Computed values

crystal & space group & system & measured & method & remark & result \\
\hline
ReS4W & - & two-dimensional crystal & - & PBE & - & workfunction 4.31 eV \\
L12 Al3Ta & - & - & Al3Ta (I4/mmm): band gap = 0 eV (metallic, no gap) & PBE & - & calculated VBM–CBM gap 0.00 eV \\
HfSe6WZr & #156 & - & - & PBE & - & density of states within about 0.2 eV of the Fermi energy 0.257 states/eV per atom \\
InGa2Al3N6 & P3m1 & - & - & PET-OMat-S+D3(BJ) (machine-learned potential) & - & cell volume per atom 11.6 A^3/atom \\
BiPZn3 & #25 & - & - & PBEsol & - & maximum distance from P to its first-shell neighbors 2.493 Å \\
BaCsSb4 & #6 & - & - & TPSS & doubtful: it includes the strain energy of another functional's geometry & E_form -0.55 eV atom⁻¹ \\
ClIMn & - & two-dimensional crystal & - & PBEsol & not the ground state & average nearest-neighbor distance 2.649 Å; thickness d from the bottommost to the topmost atom 2.993 Å; length of lattice vector a 3.867 Å; avg. NN distance at the Mn site (6 neighbors) 2.696 Å \\
W2MoSi6 & C222 & +1% biaxial strain in the (100) plane & - & PET-OMAD-S (machine-learned potential) & - & softest optical mode frequency at q = 0 (negative if unstable) 140.4 cm^-1 \\
orthorhombic Ca2Si & - & - & band gap = 0.9 eV (298 K) & HSE06@PBE & - & calculated direct gap Eg,dir 0.675 eV \\
Al2InP3 & #25 & +3% strain applied along the [010] axis & - & PBE & - & calculated direct gap Eg,dir 1.423 eV \\
AlGaInP3 & #156 & +1% (0001) biaxial strain & - & PBEsol & - & cell volume per atom 22.2 A^3/atom \\
cubic perovskite CaHfO3 & Pm-3m & at 1.5 GPa & - & PBE & doubtful & mh* (harmonic average over directions) 1.299 m₀ \\
ordered GeS0.5Se0.5 & #166 & - & - & PET-OMat-S (machine-learned potential) & - & cell volume per atom 21.4 A^3/atom \\
Sc2Pt8GaSb & R3m & at 12 GPa & - & PBEsol & - & length of lattice vector a 5.163 Å; unit-cell parameter c 25.43 Å; density 15.63 g/cm^3; average nearest-neighbor distance 2.671 Å; smallest first-neighbour distance of scandium 2.873 Å; maximum distance from Sc to its first-shell neighbors 3.349 Å \\
ordered Cd0.5Zn0.5TiO3 & #146 & - & - & MACE-MPA-0 (machine-learned potential) & - & incompressibility 157 GPa \\
Zr3Ni20B6 & Fm-3m & - & - & PBE & - & E_form -0.43 eV atom⁻¹ \\